Relaxed structures from a DFT study of Hf(NMe2)4 adsorbed on hydroxylated monoclinic ZrO2(-111), with 2.3 terminal OH, 2.3 bridging OH and 2.3 H2O per nm²

They can include metastable forms and reference structures, such as a clean host or a free molecule. Learned potentials proposed many of the starting structures, and made any amorphous part.

A slab (C8H48HfN4O84Zr36), relaxed in r2SCAN+rVV10 with the first 54 atoms held:
181
Lattice="11.9703 0 0 -4.9808 11.1149 0 0 0 35" pbc="T T F"
H 5.86 0.413 5.001
H 0.212 4.119 5
H 6.529 7.819 5
H 2.756 1.686 5.136
H 9.077 5.382 5.142
H 3.428 9.094 5.138
O 3.111 2.58 5.241
H 2.304 3.185 5.204
O -2.541 6.278 5.242
H 8.622 6.88 5.203
O 3.781 9.988 5.242
H 2.974 10.592 5.203
O 6.649 0.411 5.551
O 0.999 4.117 5.552
O 7.317 7.815 5.551
H 7.423 2.475 5.791
H 1.771 6.178 5.792
H -3.879 9.885 5.791
O 7.936 3.178 6.227
O 2.284 6.881 6.227
O -3.366 10.587 6.227
O 10.723 0.509 6.805
O 5.073 4.215 6.805
O -0.578 7.92 6.805
O 4.259 0.51 6.94
O -1.391 4.214 6.941
O 4.928 7.92 6.941
Zr 3.949 6.026 7.35
Zr -1.702 9.731 7.35
Zr 9.599 2.321 7.351
Zr 3.822 2.596 7.441
Zr -1.828 6.301 7.441
Zr 4.492 10.006 7.441
O 8.315 0.715 7.514
O 2.665 4.42 7.515
O -2.986 8.125 7.513
Zr 6.312 0.16 7.612
O 1.773 2 7.566
Zr 0.662 3.865 7.612
O 8.094 5.705 7.568
Zr 6.982 7.569 7.612
O 2.442 9.41 7.565
Zr 0.514 0.441 7.912
Zr 6.833 4.146 7.912
Zr 1.183 7.851 7.912
O 5.869 2.146 8.228
O 0.219 5.851 8.228
O 6.539 9.556 8.228
O -0.573 2.288 8.497
O 5.747 5.994 8.497
O 0.096 9.698 8.497
O 8.567 3.174 8.825
O 2.917 6.88 8.825
O -2.733 10.584 8.825
O 3.772 2.882 9.492
O -1.884 6.584 9.492
O 4.436 10.295 9.494
O 6.673 0.194 9.879
O 1.019 3.912 9.889
O 7.341 7.605 9.88
O 6.54 4.034 10.049
O 0.894 7.742 10.045
O 0.217 0.334 10.053
Zr 5.522 2.039 10.397
Zr -0.141 5.748 10.399
Zr 6.189 9.456 10.4
O 4.256 0.456 10.679
Zr -0.265 2.352 10.708
O -1.404 4.162 10.677
Zr 6.061 6.045 10.652
O 4.919 7.867 10.665
Zr 0.411 9.75 10.657
O 9.731 1.727 10.834
O 4.076 5.441 10.821
Zr 2.942 7.264 10.838
O -1.571 9.146 10.812
Zr -2.716 10.966 10.838
Zr 8.597 3.545 10.859
Zr 8.472 0.14 11.076
Zr 2.821 3.849 11.064
Zr -2.826 7.562 11.072
O 1.793 1.861 11.427
O 8.103 5.555 11.447
O 2.454 9.264 11.45
O 7.312 1.988 11.617
O 1.654 5.708 11.633
O -3.994 9.409 11.606
O 4.582 3.018 11.974
O -1.057 6.737 11.973
O 5.237 10.412 11.988
O -0.272 2.661 12.739
O 6.033 6.361 12.688
O 0.396 10.037 12.697
O 8.912 3.58 13.037
O 3.244 7.304 12.996
O -2.398 11.005 12.988
O 8.11 0.023 13.235
O 2.478 3.74 13.215
O -3.191 7.467 13.21
Zr 1.485 1.735 13.559
Zr 7.801 5.438 13.564
Zr 2.164 9.153 13.593
Zr 1.994 5.713 13.82
O 5.657 1.455 13.903
Zr 7.678 2.006 13.857
O 6.313 8.852 13.937
Zr -3.645 9.424 13.857
O 0.242 0.151 13.964
Zr 4.513 3.273 14.014
O 6.564 3.873 13.978
O 0.006 5.173 13.977
Zr -1.149 7.014 14.033
Zr 5.179 10.7 14.037
O 0.946 7.578 14.086
Zr 5.032 7.268 14.161
Zr -0.613 10.982 14.151
Zr -1.279 3.597 14.348
O 9.705 1.639 14.587
O -2.405 5.432 14.581
O 4.014 5.381 14.599
O -1.605 9.111 14.577
O 3.274 1.679 14.679
O 3.915 9.078 14.708
O 0.536 2.675 15.207
O 6.713 6.429 15.267
O 1.082 10.17 15.266
H 1.583 10.929 15.634
H 1.058 3.349 15.672
H 7.221 7.169 15.659
O 7.267 1.612 15.911
O -4.015 9.035 15.917
O 1.688 5.209 15.951
O 5.23 3.269 16.248
O -0.824 6.967 16.218
H 5.998 2.616 16.268
H 5.655 4.137 16.304
H 2.582 5.028 16.266
H 6.669 9.979 16.269
O 5.867 10.592 16.262
H 11.208 0.36 16.426
H -0.76 7.913 16.4
H 8.053 1.595 16.467
H 1.534 7.843 16.473
H -3.224 9.046 16.465
H 8.504 3.814 16.738
N -1.338 4.033 16.804
H 9.074 5.48 16.772
H 10.099 1.999 17.109
H 3.498 6.691 17.052
C 9.27 4.485 17.159
H -0.157 2.362 17.396
C -1.169 2.746 17.508
Hf 0.176 5.59 17.498
N 1.635 7.599 17.46
H 3.616 8.377 17.587
C 3.074 7.435 17.728
H 3.346 4.514 17.75
H 0.074 8.906 18.037
H 1.678 9.664 17.97
H 2.837 2.874 18.138
H -2.467 7.084 18.107
H 9.131 4.485 18.248
C 1.135 8.75 18.23
C 2.786 3.921 18.474
H 10.584 2.847 18.577
N 1.422 4.377 18.654
H 3.21 7.087 18.753
C -2.015 7.14 19.096
N -0.757 6.415 19.154
H -1.874 8.205 19.348
H 1.259 8.545 19.293
H 3.353 3.982 19.416
H 0.903 2.603 19.688
C 0.884 3.695 19.823
H -2.743 6.743 19.819
H -0.147 3.989 20.017
H 0.82 6.177 20.528
C -0.195 6.571 20.482
H 1.474 3.916 20.726
H -0.163 7.631 20.776
H -0.798 6.056 21.245

A slab (C8H48HfN4O84Zr36), relaxed in r2SCAN+rVV10 with the first 54 atoms held:
181
Lattice="11.9703 0 0 -4.9808 11.1149 0 0 0 35" pbc="T T F"
H 5.86 0.413 5.001
H 0.212 4.119 5
H 6.529 7.819 5
H 2.756 1.686 5.136
H 9.077 5.382 5.142
H 3.428 9.094 5.138
O 3.111 2.58 5.241
H 2.304 3.185 5.204
O -2.541 6.278 5.242
H 8.622 6.88 5.203
O 3.781 9.988 5.242
H 2.974 10.592 5.203
O 6.649 0.411 5.551
O 0.999 4.117 5.552
O 7.317 7.815 5.551
H 7.423 2.475 5.791
H 1.771 6.178 5.792
H -3.879 9.885 5.791
O 7.936 3.178 6.227
O 2.284 6.881 6.227
O -3.366 10.587 6.227
O 10.723 0.509 6.805
O 5.073 4.215 6.805
O -0.578 7.92 6.805
O 4.259 0.51 6.94
O -1.391 4.214 6.941
O 4.928 7.92 6.941
Zr 3.949 6.026 7.35
Zr -1.702 9.731 7.35
Zr 9.599 2.321 7.351
Zr 3.822 2.596 7.441
Zr -1.828 6.301 7.441
Zr 4.492 10.006 7.441
O 8.315 0.715 7.514
O 2.665 4.42 7.515
O -2.986 8.125 7.513
Zr 6.312 0.16 7.612
O 1.773 2 7.566
Zr 0.662 3.865 7.612
O 8.094 5.705 7.568
Zr 6.982 7.569 7.612
O 2.442 9.41 7.565
Zr 0.514 0.441 7.912
Zr 6.833 4.146 7.912
Zr 1.183 7.851 7.912
O 5.869 2.146 8.228
O 0.219 5.851 8.228
O 6.539 9.556 8.228
O -0.573 2.288 8.497
O 5.747 5.994 8.497
O 0.096 9.698 8.497
O 8.567 3.174 8.825
O 2.917 6.88 8.825
O -2.733 10.584 8.825
O 3.763 2.856 9.481
O -1.879 6.607 9.515
O 4.442 10.288 9.484
O 6.671 0.186 9.877
O 1.015 3.916 9.877
O 7.346 7.611 9.901
O 0.211 0.319 10.043
O 0.893 7.746 10.046
O 6.54 4.046 10.052
Zr 5.527 2.029 10.383
Zr -0.157 5.766 10.417
Zr 6.203 9.445 10.394
Zr -0.265 2.339 10.64
O -1.412 4.17 10.642
O 4.268 0.443 10.72
Zr 6.051 6.067 10.716
O 4.915 7.865 10.659
Zr 0.411 9.742 10.686
O 9.736 1.732 10.842
Zr 8.583 3.568 10.836
O 4.067 5.442 10.832
Zr 2.948 7.277 10.835
O -1.569 9.137 10.813
Zr -2.707 10.944 10.849
Zr 2.814 3.849 11.028
Zr 8.476 0.133 11.054
Zr -2.818 7.559 11.126
O 1.782 1.837 11.404
O 2.459 9.267 11.446
O 8.099 5.578 11.453
O 7.308 1.996 11.593
O 1.651 5.728 11.619
O -3.98 9.402 11.626
O 4.58 3.017 11.932
O -1.037 6.74 12.05
O 5.23 10.373 11.965
O -0.246 2.752 12.653
O 6.028 6.394 12.755
O 0.369 9.894 12.754
O 8.893 3.613 12.97
O 3.207 7.32 13.039
O -2.364 11.011 13.034
O 2.433 3.712 13.142
O 8.105 0.039 13.192
O -3.198 7.457 13.28
Zr 1.483 1.746 13.527
Zr 7.762 5.466 13.566
Zr 2.174 9.158 13.611
O 0.208 0.196 13.736
Zr 7.663 2.009 13.805
Zr 2.055 5.68 13.767
O 5.633 1.404 13.869
Zr 4.523 3.273 13.944
Zr -3.639 9.435 13.892
O 6.575 3.84 13.969
O 0.039 5.189 13.992
Zr 5.199 10.738 13.992
Zr -1.29 3.592 14.122
O 6.353 8.88 14.122
Zr -1.139 6.978 14.18
Zr -0.609 10.952 14.234
O 4.079 5.267 14.402
Zr 4.964 7.308 14.39
O 9.691 1.715 14.503
O -2.415 5.388 14.63
O 1.125 7.513 14.595
O -1.554 9.019 14.563
O 3.939 9.185 14.623
O 3.208 1.775 14.663
O 0.364 2.648 15.233
O 1.198 10.195 15.219
O 6.75 6.374 15.291
H 1.686 10.959 15.596
H 0.918 3.315 15.674
H 7.267 6.985 15.829
O 7.298 1.566 15.872
O 1.919 5.161 15.873
O -3.833 9.747 15.942
H 2.833 4.902 16.047
H 11.182 0.855 16.135
H 3.529 1.171 16.238
H 6.035 2.473 16.191
O 5.222 3.081 16.222
H 6.813 10.527 16.229
O 5.935 11.037 16.166
H 8.089 1.574 16.42
H 5.598 3.951 16.416
O 3.871 0.284 16.507
N 3.987 7.164 16.543
H -3.047 9.902 16.473
H -0.406 4.592 16.622
N -0.754 6.686 16.566
H 5.619 8.544 16.809
H -2.109 5.077 16.852
Hf 1.474 7.023 16.87
H -1.562 8.605 16.947
H 4.013 9.268 16.928
H 4.193 5.084 16.984
H 4.613 0.417 17.108
C -1.066 5.337 17.069
H -2.725 7.288 17.082
C 4.585 8.375 17.156
H 0.101 9.59 17.192
H 5.62 6.04 17.343
C 4.521 6.054 17.348
C -1.681 7.578 17.278
H 2.411 3.99 17.775
H 1.252 10.658 18.002
C 0.707 9.697 18.085
H -0.923 5.273 18.152
H 4.655 8.268 18.241
N 1.611 8.585 18.207
H 4.19 6.125 18.391
H -1.537 7.531 18.366
N 1.51 5.764 18.529
C 1.855 4.359 18.633
H 0.958 3.726 18.74
H 0.035 9.773 18.958
H 3.082 9.609 19.324
C 2.41 8.742 19.401
H 2.472 4.177 19.526
H 3.013 7.854 19.587
C 0.886 6.123 19.796
H 0.472 7.128 19.769
H 0.067 5.427 20.039
H 1.773 8.907 20.283
H 1.598 6.06 20.633

A slab (C8H48HfN4O84Zr36), relaxed in r2SCAN+rVV10 with the first 54 atoms held:
181
Lattice="11.9703 0 0 -4.9808 11.1149 0 0 0 35" pbc="T T F"
H 5.86 0.413 5.001
H 0.212 4.119 5
H 6.529 7.819 5
H 2.756 1.686 5.136
H 9.077 5.382 5.142
H 3.428 9.094 5.138
O 3.111 2.58 5.241
H 2.304 3.185 5.204
O -2.541 6.278 5.242
H 8.622 6.88 5.203
O 3.781 9.988 5.242
H 2.974 10.592 5.203
O 6.649 0.411 5.551
O 0.999 4.117 5.552
O 7.317 7.815 5.551
H 7.423 2.475 5.791
H 1.771 6.178 5.792
H -3.879 9.885 5.791
O 7.936 3.178 6.227
O 2.284 6.881 6.227
O -3.366 10.587 6.227
O 10.723 0.509 6.805
O 5.073 4.215 6.805
O -0.578 7.92 6.805
O 4.259 0.51 6.94
O -1.391 4.214 6.941
O 4.928 7.92 6.941
Zr 3.949 6.026 7.35
Zr -1.702 9.731 7.35
Zr 9.599 2.321 7.351
Zr 3.822 2.596 7.441
Zr -1.828 6.301 7.441
Zr 4.492 10.006 7.441
O 8.315 0.715 7.514
O 2.665 4.42 7.515
O -2.986 8.125 7.513
Zr 6.312 0.16 7.612
O 1.773 2 7.566
Zr 0.662 3.865 7.612
O 8.094 5.705 7.568
Zr 6.982 7.569 7.612
O 2.442 9.41 7.565
Zr 0.514 0.441 7.912
Zr 6.833 4.146 7.912
Zr 1.183 7.851 7.912
O 5.869 2.146 8.228
O 0.219 5.851 8.228
O 6.539 9.556 8.228
O -0.573 2.288 8.497
O 5.747 5.994 8.497
O 0.096 9.698 8.497
O 8.567 3.174 8.825
O 2.917 6.88 8.825
O -2.733 10.584 8.825
O 3.772 2.894 9.489
O -1.88 6.607 9.5
O 4.443 10.3 9.495
O 6.677 0.193 9.875
O 1.024 3.917 9.884
O 7.346 7.609 9.889
O 0.218 0.328 10.048
O 6.54 4.042 10.049
O 0.897 7.743 10.053
Zr 5.52 2.039 10.393
Zr -0.154 5.761 10.421
Zr 6.194 9.449 10.401
Zr -0.258 2.348 10.648
O -1.41 4.159 10.642
O 4.252 0.457 10.657
Zr 6.066 6.056 10.665
O 4.915 7.87 10.66
Zr 0.416 9.753 10.662
O 9.736 1.732 10.84
Zr 8.585 3.555 10.843
O 4.079 5.444 10.843
Zr 2.941 7.265 10.849
O -1.56 9.146 10.846
Zr -2.711 10.964 10.841
Zr 8.473 0.145 11.077
Zr 2.817 3.854 11.068
Zr -2.806 7.548 11.111
O 1.783 1.863 11.424
O 8.106 5.565 11.454
O 2.459 9.268 11.459
O 7.306 1.992 11.605
O -3.985 9.401 11.625
O 1.652 5.707 11.654
O 4.564 2.997 11.973
O -1.081 6.688 12.007
O 5.24 10.409 11.989
O -0.243 2.719 12.674
O 6.061 6.414 12.695
O 0.426 10.101 12.693
O 8.914 3.594 12.987
O 3.245 7.319 13.015
O -2.399 11.052 12.982
O 8.121 0.052 13.242
O 2.461 3.742 13.223
O -3.182 7.445 13.283
Zr 1.504 1.753 13.566
Zr 7.823 5.457 13.588
Zr 2.159 9.162 13.607
Zr 1.977 5.727 13.842
O 0.243 0.192 13.941
Zr 7.67 2.029 13.858
O 6.564 3.897 13.902
Zr -3.631 9.446 13.86
O 5.67 1.483 13.952
Zr 4.519 3.295 14.006
O 0.931 7.583 14.049
O 6.323 8.88 13.969
Zr 5.184 10.709 14.031
O 0.025 5.174 14.06
Zr -1.282 3.562 14.155
Zr -1.156 7.012 14.179
Zr 5.038 7.293 14.175
Zr -0.614 11 14.152
O 4.06 5.377 14.534
O -1.596 9.161 14.506
O 9.727 1.685 14.575
O 3.264 1.698 14.691
O 9.563 5.334 14.708
O 3.923 9.117 14.694
O 0.418 2.713 15.245
O 6.723 6.417 15.273
O 1.068 10.175 15.274
H 1.005 3.42 15.581
H 7.237 7.133 15.692
H 1.578 10.893 15.689
O 7.328 1.8 15.929
H 2.947 4.986 15.919
O -3.965 9.115 15.92
O 1.969 5.032 16.009
O 5.251 3.403 16.213
O -0.871 7.154 16.225
H 11.29 0.471 16.314
H 6.054 2.797 16.261
H 5.606 4.304 16.258
H 6.703 10.078 16.285
O 5.915 10.704 16.254
H -0.44 8.001 16.393
H -3.156 9.048 16.439
H 8.133 1.781 16.456
H 4.688 7.192 16.744
H 2.899 7.298 16.732
H 1.799 0.973 17.11
H -0.778 3.66 17.153
H -0.191 6.007 17.199
C 3.773 7.165 17.374
H 0.514 2.008 17.727
H 4.152 1.461 17.822
H -2.041 4.752 17.763
C 1.505 1.613 17.957
C -1.048 4.338 17.966
H 3.85 8.053 18.019
N -0.054 5.423 18.066
N 3.706 5.939 18.131
N 2.461 2.675 18.175
Hf 2.093 4.667 18.199
H 5.792 5.684 18.393
C 3.737 2.131 18.589
H 4.472 2.921 18.747
H 1.415 0.97 18.847
H -1.077 3.769 18.898
H -1.423 6.774 18.941
C 4.87 5.802 18.984
C -0.441 6.341 19.155
H 0.287 7.15 19.23
H 3.637 1.557 19.524
H 4.769 4.937 19.641
H 5.008 6.688 19.622
H -0.46 5.806 20.103
N 2.011 4.769 20.268
H 2.571 6.79 20.406
H 1.464 2.765 20.583
C 2.254 5.965 21.047
C 1.612 3.688 21.146
H 1.36 6.292 21.603
H 0.674 3.914 21.683
H 3.044 5.799 21.796
H 2.372 3.495 21.92

A slab (C8H48HfN4O84Zr36), relaxed in r2SCAN+rVV10 with the first 54 atoms held:
181
Lattice="11.9703 0 0 -4.9808 11.1149 0 0 0 35" pbc="T T F"
H 5.86 0.413 5.001
H 0.212 4.119 5
H 6.529 7.819 5
H 2.756 1.686 5.136
H 9.077 5.382 5.142
H 3.428 9.094 5.138
O 3.111 2.58 5.241
H 2.304 3.185 5.204
O -2.541 6.278 5.242
H 8.622 6.88 5.203
O 3.781 9.988 5.242
H 2.974 10.592 5.203
O 6.649 0.411 5.551
O 0.999 4.117 5.552
O 7.317 7.815 5.551
H 7.423 2.475 5.791
H 1.771 6.178 5.792
H -3.879 9.885 5.791
O 7.936 3.178 6.227
O 2.284 6.881 6.227
O -3.366 10.587 6.227
O 10.723 0.509 6.805
O 5.073 4.215 6.805
O -0.578 7.92 6.805
O 4.259 0.51 6.94
O -1.391 4.214 6.941
O 4.928 7.92 6.941
Zr 3.949 6.026 7.35
Zr -1.702 9.731 7.35
Zr 9.599 2.321 7.351
Zr 3.822 2.596 7.441
Zr -1.828 6.301 7.441
Zr 4.492 10.006 7.441
O 8.315 0.715 7.514
O 2.665 4.42 7.515
O -2.986 8.125 7.513
Zr 6.312 0.16 7.612
O 1.773 2 7.566
Zr 0.662 3.865 7.612
O 8.094 5.705 7.568
Zr 6.982 7.569 7.612
O 2.442 9.41 7.565
Zr 0.514 0.441 7.912
Zr 6.833 4.146 7.912
Zr 1.183 7.851 7.912
O 5.869 2.146 8.228
O 0.219 5.851 8.228
O 6.539 9.556 8.228
O -0.573 2.288 8.497
O 5.747 5.994 8.497
O 0.096 9.698 8.497
O 8.567 3.174 8.825
O 2.917 6.88 8.825
O -2.733 10.584 8.825
O 3.773 2.882 9.491
O -1.884 6.585 9.493
O 4.436 10.295 9.495
O 6.674 0.194 9.879
O 1.019 3.914 9.888
O 7.342 7.604 9.88
O 6.541 4.035 10.049
O 0.894 7.741 10.045
O 0.216 0.333 10.053
Zr 5.523 2.038 10.398
Zr -0.141 5.747 10.398
Zr 6.188 9.456 10.4
O 4.256 0.456 10.68
Zr -0.266 2.352 10.706
O -1.404 4.163 10.677
Zr 6.061 6.044 10.653
O 4.919 7.866 10.666
Zr 0.411 9.75 10.657
O 9.729 1.728 10.832
O 4.076 5.441 10.821
Zr 2.943 7.264 10.838
O -1.571 9.144 10.812
Zr -2.716 10.964 10.837
Zr 8.596 3.545 10.86
Zr 8.471 0.141 11.078
Zr 2.821 3.849 11.063
Zr -2.827 7.562 11.073
O 1.794 1.861 11.422
O 8.104 5.555 11.45
O 2.454 9.265 11.451
O 7.311 1.989 11.618
O 1.654 5.708 11.635
O -3.995 9.408 11.606
O 4.582 3.018 11.973
O -1.055 6.738 11.974
O 5.237 10.414 11.988
O -0.275 2.657 12.734
O 6.035 6.361 12.689
O 0.397 10.037 12.698
O 8.91 3.581 13.043
O 3.243 7.307 12.995
O -2.399 11.003 12.985
O 8.111 0.025 13.238
O 2.477 3.738 13.211
O -3.19 7.466 13.212
Zr 1.484 1.733 13.552
Zr 7.802 5.438 13.57
Zr 2.165 9.151 13.593
Zr 1.997 5.71 13.821
O 5.657 1.454 13.905
Zr 7.676 2.007 13.864
O 6.312 8.854 13.935
Zr -3.646 9.424 13.858
O 0.242 0.152 13.969
Zr 4.511 3.275 14.013
O 6.562 3.874 13.981
O 0.005 5.175 13.984
Zr -1.15 7.008 14.03
Zr 5.178 10.7 14.038
O 0.949 7.575 14.094
Zr -0.616 10.983 14.149
Zr 5.032 7.269 14.161
Zr -1.282 3.588 14.352
O 9.706 1.638 14.598
O -2.402 5.435 14.591
O 4.013 5.384 14.593
O -1.604 9.114 14.575
O 3.274 1.677 14.673
O 3.915 9.079 14.706
O 0.552 2.686 15.192
O 6.712 6.43 15.267
O 1.076 10.164 15.274
H 1.066 3.422 15.573
H 1.576 10.921 15.646
H 7.221 7.165 15.665
O 7.262 1.62 15.916
O 1.676 5.13 15.939
O -4.019 9.043 15.916
O -0.819 7.043 16.233
H 5.981 2.627 16.277
O 5.209 3.273 16.252
H 5.625 4.146 16.316
H 2.55 4.999 16.326
H -0.72 8.001 16.302
H 6.666 9.982 16.272
O 5.856 10.586 16.265
H 11.18 0.357 16.443
H 8.049 1.609 16.47
H 1.452 7.936 16.5
H -3.23 9.042 16.466
H 8.531 3.825 16.671
N -1.308 4.014 16.774
H 9.116 5.483 16.836
H 3.423 6.69 17.035
C 9.298 4.459 17.147
H 10.12 2.024 17.297
H -0.108 2.343 17.323
H 3.565 8.413 17.445
C -1.082 2.773 17.544
H 1.959 3.087 17.511
Hf 0.147 5.629 17.477
N 1.583 7.637 17.469
C 3.034 7.483 17.676
H -2.028 7.832 18.1
H 0.04 8.937 18.103
H 1.66 9.656 18.145
H 9.15 4.388 18.23
C 1.089 8.738 18.316
H 3.342 3.753 18.385
C 2.263 3.538 18.458
H -1.148 2.955 18.625
H 3.223 7.209 18.712
N 1.488 4.724 18.78
N -1.051 6.229 19.058
C -2.027 7.302 19.052
H 2.145 2.764 19.232
H -3.046 6.915 19.209
H 1.172 8.446 19.363
H -1.838 8.03 19.857
H 3.026 5.438 20.046
C 1.94 5.246 20.052
H -0.517 4.652 20.348
C -1.178 5.516 20.318
H 1.43 6.178 20.297
H -2.21 5.16 20.46
H 1.758 4.538 20.876
H -0.947 6.16 21.182

A slab (C8H48HfN4O84Zr36), relaxed in r2SCAN+rVV10 with the first 54 atoms held:
181
Lattice="11.9703 0 0 -4.9808 11.1149 0 0 0 35" pbc="T T F"
H 5.86 0.413 5.001
H 0.212 4.119 5
H 6.529 7.819 5
H 2.756 1.686 5.136
H 9.077 5.382 5.142
H 3.428 9.094 5.138
O 3.111 2.58 5.241
H 2.304 3.185 5.204
O -2.541 6.278 5.242
H 8.622 6.88 5.203
O 3.781 9.988 5.242
H 2.974 10.592 5.203
O 6.649 0.411 5.551
O 0.999 4.117 5.552
O 7.317 7.815 5.551
H 7.423 2.475 5.791
H 1.771 6.178 5.792
H -3.879 9.885 5.791
O 7.936 3.178 6.227
O 2.284 6.881 6.227
O -3.366 10.587 6.227
O 10.723 0.509 6.805
O 5.073 4.215 6.805
O -0.578 7.92 6.805
O 4.259 0.51 6.94
O -1.391 4.214 6.941
O 4.928 7.92 6.941
Zr 3.949 6.026 7.35
Zr -1.702 9.731 7.35
Zr 9.599 2.321 7.351
Zr 3.822 2.596 7.441
Zr -1.828 6.301 7.441
Zr 4.492 10.006 7.441
O 8.315 0.715 7.514
O 2.665 4.42 7.515
O -2.986 8.125 7.513
Zr 6.312 0.16 7.612
O 1.773 2 7.566
Zr 0.662 3.865 7.612
O 8.094 5.705 7.568
Zr 6.982 7.569 7.612
O 2.442 9.41 7.565
Zr 0.514 0.441 7.912
Zr 6.833 4.146 7.912
Zr 1.183 7.851 7.912
O 5.869 2.146 8.228
O 0.219 5.851 8.228
O 6.539 9.556 8.228
O -0.573 2.288 8.497
O 5.747 5.994 8.497
O 0.096 9.698 8.497
O 8.567 3.174 8.825
O 2.917 6.88 8.825
O -2.733 10.584 8.825
O 3.77 2.895 9.491
O -1.88 6.607 9.499
O 4.443 10.298 9.494
O 6.676 0.193 9.875
O 1.024 3.918 9.884
O 7.346 7.608 9.888
O 0.22 0.33 10.049
O 6.541 4.042 10.048
O 0.896 7.742 10.053
Zr 5.517 2.041 10.393
Zr -0.151 5.76 10.422
Zr 6.194 9.447 10.4
O -1.409 4.159 10.64
O 4.252 0.458 10.661
Zr -0.258 2.349 10.651
Zr 6.066 6.055 10.663
O 4.916 7.869 10.665
Zr 0.417 9.752 10.659
O 9.737 1.732 10.841
Zr 8.587 3.556 10.842
O 4.079 5.444 10.839
O -1.561 9.148 10.844
Zr -2.712 10.966 10.841
Zr 2.939 7.261 10.851
Zr 8.474 0.143 11.074
Zr 2.813 3.858 11.074
Zr -2.805 7.548 11.109
O 1.783 1.869 11.429
O 8.104 5.564 11.456
O 2.461 9.264 11.459
O 7.308 1.991 11.603
O -3.984 9.401 11.623
O 1.65 5.708 11.657
O 4.565 3.007 11.971
O -1.082 6.686 12.005
O 5.244 10.413 11.985
O -0.242 2.727 12.68
O 6.057 6.404 12.695
O 0.426 10.091 12.688
O 8.917 3.592 12.985
O 3.24 7.312 13.02
O -2.405 11.056 12.979
O 8.124 0.044 13.237
O 2.461 3.751 13.235
O -3.181 7.444 13.283
Zr 1.503 1.759 13.571
Zr 7.824 5.455 13.59
Zr 2.156 9.159 13.605
Zr 7.673 2.023 13.845
O 0.243 0.195 13.945
O 5.672 1.482 13.927
O 6.572 3.893 13.916
Zr 1.983 5.732 13.873
Zr -3.631 9.448 13.857
Zr 4.526 3.297 14.004
O 6.323 8.879 13.957
Zr 5.187 10.705 14.026
O 0.025 5.179 14.076
O 0.928 7.586 14.068
Zr -0.612 11.003 14.14
Zr -1.283 3.561 14.165
Zr -1.159 7.01 14.175
Zr 5.044 7.284 14.172
O -1.596 9.169 14.496
O 9.726 1.682 14.57
O 4.064 5.373 14.553
O 3.269 1.7 14.681
O 9.562 5.327 14.706
O 3.929 9.107 14.692
O 0.42 2.72 15.264
O 6.717 6.428 15.276
O 1.071 10.193 15.263
H 0.972 3.457 15.598
H 7.234 7.147 15.689
H 1.576 10.927 15.661
O 7.324 1.725 15.912
O -3.974 9.11 15.914
H 2.91 4.926 15.976
O 1.948 5.09 16.05
H 6.07 2.708 16.235
O 5.264 3.314 16.204
O -0.978 7.193 16.227
H 11.26 0.463 16.337
H 5.611 4.211 16.315
H 6.699 10.075 16.28
O 5.903 10.691 16.252
H 8.125 1.71 16.445
H -0.633 8.078 16.393
H -3.172 9.025 16.44
H 2.946 8.812 16.748
H 1.859 2.533 17.285
H -0.326 6.099 17.26
H 1.542 7.911 17.285
H 3.506 1.932 17.402
H -0.265 3.664 17.398
H 5.218 8.05 17.457
C 2.547 8.245 17.596
N 3.385 7.108 17.934
C 2.706 2.429 17.965
H -1.775 4.382 18.003
C -0.696 4.296 18.175
N -0.063 5.625 18.161
Hf 2.214 5.497 18.26
C 4.736 7.485 18.27
H 2.419 8.944 18.438
N 3.139 3.711 18.479
H 5.343 6.598 18.467
H 2.402 1.758 18.785
H 5.132 3.127 18.842
H -1.74 6.625 18.975
H -0.536 3.816 19.144
C -0.675 6.491 19.187
H -0.192 7.469 19.177
H 4.774 8.13 19.162
C 4.27 3.555 19.371
H 4.565 4.517 19.796
H 4.029 2.883 20.209
H -0.54 6.053 20.174
N 2.093 5.767 20.312
H 2.566 7.811 20.369
H 1.634 3.753 20.698
C 2.236 7.01 21.033
C 1.703 4.71 21.22
H 1.292 7.332 21.507
H 0.729 4.905 21.703
H 2.976 6.922 21.845
H 2.432 4.592 22.038
